crystal & symmetry & system & method & remark & result \\
\hline
α-RbN3 & I4/mcm & Cs substituting for Rb, 1 in 8 & DD-RSH-CAM & - & calculated largest energy gap near the Fermi level 7.730 eV; calculated E$_{gap}$ (HOMO-LUMO) 7.730 eV \\
orthorhombic Mn$_2$O$_8$WZr & Cmmm, no. 65 & (010) face, 10.5 Å thick layer & r2SCAN+rVV10 & not the ground state & γ$_{surf}$ 0.5 J m-2 \\